Lu-doped InGaZnO4 (R3m, 25% of Zn sites substituted, 3.1×10²¹ cm⁻³), crystalline, separate Ga and Zn layers, periodic dopants (q = 0), undoped r2SCAN cell, w/o SOC / DFT (r2SCAN) (remark: not checked against measurements) / Fermi energy measured from the bottom of the conduction band for rigid filling of the undoped host bands with as many electrons: 1.979 eV / DOS at the Fermi level in the rigid-band approximation (undoped host, same electron density): 3.4e+21 per eV per cm³
gaseous HfCpH2, name: (cyclopentadienyl)dihydridohafnium / ωB97M-V//ωB97X-D3(BJ) (remark: a ground state's spin is unsure) / Hf 5d character of the excess-electron orbital in the relaxed anion: 57 % / C 2p character of the excess-electron orbital in the relaxed anion: 19 % / Hf 6s character of the excess-electron orbital in the relaxed anion: 17 % / contribution from outside the free atoms' occupied shells to the extra electron's orbital in the optimised anion: 6 % / rms radius of the added electron's orbital at the anion equilibrium geometry: 2.1 Å
gaseous Hf(OH), name: hydroxohafnium / ωB97M-V//ωB97X-D3(BJ) (remark: spin-contaminated) / hafnium 5d content of the orbital vacated by vertical electron removal: 84 % / hafnium 6s content of the orbital vacated by vertical electron removal: 7 % / fraction of the orbital vacated by vertical ionization not spanned by the occupied free-atom shells: 9 % / rms radius of the hole orbital for vertical ionization: 1.4 Å
P substituting for Ru at the metastable form of the coincidence interface of RuAl(110) with O-terminated α-quartz SiO2(0001), one solute atom per 1.26 nm², matched at 10:6 surface cells, rotated by 0°, SiO2 strained by 1.1% and -1% / DFT (r2SCAN) (remark: not checked against measurements; an idealized interface, with no sites tried inside the SiO2; the partner has distorted; the clean interface may be only metastable; the host has moments that may be an artifact; the interface was relaxed in a higher electronic state) / ΔE_seg for the lowest-energy segregation site, bulk RuAl substitutional reference (negative = attractive): -3.84 eV
HCl-covered Si(110):H (one H atop each top-layer Si atom, 3.2 adsorbed HCl per nm²), simulation cell with a 1.25 nm² cross-section parallel to the surface / r2SCAN+rVV10 (remark: a rebuilt layer, which a real surface needn't reach; from a provisional projection) / Cl-Si ICOHP (avg.), added Cl attached to 1 Si: -7.13 eV / mean ICOBI per Cl–Si bond, added Cl with 1 Si neighbours: 0.89
gas-phase dissociation GaMe2(SiH3)⁻ → GaMe(SiH3) + CH3⁻ / ωB97M-V//ωB97X-D3(BJ) (remark: not checked against measurements) / ΔE_diss(0 K): 3.43 eV
β-Si3N4 (P63/m), vacancy of N next to interstitial H, charge -1, spin 1/2, on the N site with 3 Si at a mean 1.74 Å, about C1 symmetry, nucleus: N with 3 Si at 1.73 to 1.77 Å, 1.77 Å from the atom with the most spin / DD-PBE0 on HSE06 geometries (remark: this charge is never the stable one) / a_iso(¹⁴N): 36.2 MHz / axial part b of the ¹⁴N hyperfine interaction (A∥ = a_iso + 2b): 2.55 MHz / ¹⁴N quadrupole coupling constant e²qQ/h: -2.22 MHz / spin density integrated over the atom's Voronoi cell: 0.065 electrons
monoclinic Ga2O3, C_{O} center, 3-fold O site (2 tetrahedral Ga neighbors), q = 0, off-site C configuration, isotropic average / r2SCAN + T-matrix and Boltzmann transport (remark: this method missed its lab check) / kL (300 K, defect conc. 1e17 cm⁻³): 18.7 W m-1 K-1 / lattice component of the thermal conductivity at 300 K with 1 × 10¹⁸ defects per cm³: 18.7 W m-1 K-1 / phonon thermal conductivity at 300 K and a defect density of 1 × 10¹⁹ cm⁻³: 18.5 W m-1 K-1 / lattice thermal conductivity κL (300 K, 1e20 defects/cm³): 16.6 W m-1 K-1 / lattice thermal conductivity κL (300 K, 1e21 defects/cm³): 11.0 W m-1 K-1
non-crystalline SiO2 with 4.1 surface OH groups per square nanometer, reaction O-H* + RuCp2 → O-Ru(C5H5)* + CpH (RuCp2 = bis(cyclopentadienyl)ruthenium) at a full inhibitor layer of butylphosphonic acid (bound by BuPO3H2 + OH* → PC4H10O3* + H2O; 3.4 per nm²), less one molecule per cell,, cell footprint 1.45 nm² / rev-vdW-DF2//r2SCAN+rVV10 (remark: not checked against measurements; one patch of a glass that a learned potential made; the separated products may be too high; the slab has a lower form) / net reaction energy with reactants and products at infinite separation: 2.04 eV
bcc W(110) roughened by 0.25 monolayer of its own atoms on random lattice sites, mean of 2 samples, 114 Å² surface cell / PBEsol with spin–orbit coupling + Boltzmann transport (remark: the same calculation in r2SCAN missed its lab check) / diffuse scattering fraction 1 - p (0 for specular scattering): 0.713 / thickness-normalized surface resistivity contribution, Δρ·t per surface, thick film, current-direction average: 11.24 μΩ cm nm / (ρ_film − ρ0)·t/2 for a thick film with two identical surfaces, j ∥ [001]: 13.38 μΩ cm nm / (ρ_film − ρ0)·t/2 for a thick film with two identical surfaces, j ∥ [1-10]: 9.08 μΩ cm nm
gas-phase dissociation GeMe(NH2) → GeMe + NH2 / CCSD(T)//ωB97X-D3(BJ) (remark: not checked against measurements) / BDE at 0 K: 3.80 eV
the reaction AlH2(CH3)* → AlH2* + CH3* on Al-terminated γ-TiAl(110) / RPBE//rev-vdW-DF2 (remark: this method puts whole depositions too far uphill) / reaction energy E_rxn, non-interacting separate adsorbates: 0.45 eV
fluorinated bixbyite In2O3(111) (3.4 bridging F/nm²) after adsorption of 3.4 HF/nm², removal of one surface atom as InF3(g), simulation cell with a 1.78 nm² cross-section parallel to the surface / r2SCAN+rVV10 (remark: not checked against measurements; a rebuilt layer, which a real surface needn't reach; an upper bound) / E_removal (easiest site found, any ligands from the surface): 5.09 eV
SiC (P63mc), 4H phase, isotropic tensile stress / DFT (r2SCAN) / ΔV/V0 at an average linear strain of 0.8%: 2.4 % / ΔV/V0 at an average linear strain of 2%: 6.1 % / ΔV/V0 at an average linear strain of 4%: 12.5 % / ΔV/V0 at an average linear strain of 6%: 19.1 % / ΔV/V0 at an average linear strain of 8%: 26.0 % / ΔV/V0 at an average linear strain of 10%: 33.1 %
gas-phase protolysis Rh(CH2CHCHCH2)Cp + N2H4 → Rh(CH2CHCHCH2)(NH2NH) + CpH / transition-state theory with Eckart tunneling on ωB97M-V//ωB97X-D3(BJ) (remark: this method missed its lab check on rates) / log10 k at 100 °C (high-pressure limit, k in cm³ molecule⁻¹ s⁻¹): -35.8 / log10 k at 200 °C (high-pressure limit, k in cm³ molecule⁻¹ s⁻¹): -31.4 / log10 k at 300 °C (high-pressure limit, k in cm³ molecule⁻¹ s⁻¹): -28.5 / log10 k at 400 °C (high-pressure limit, k in cm³ molecule⁻¹ s⁻¹): -26.4
surface reaction Al(N(CH3)2)2(acac)(ads) → Al(N(CH3)2)2(ads) + acac(ads) on Al/Co-terminated CoAl(110), acac: acetylacetonate / rev-vdW-DF2 / Al-O bond length in the transition state (breaking bond): 2.91 Å / abs(ν_imag) at the TS, rigid slab: 13 cm^-1 / q_Bader(ads) at the TS: -1.21 e / zero-point energy contribution to the forward activation barrier: -0.06 eV